Task: estimate the GGA-PBEsol result for ZnHgSSe(110) surface in No. 17 (8.1 Å thick layer).
Answer: ionisation energy 5.66 eV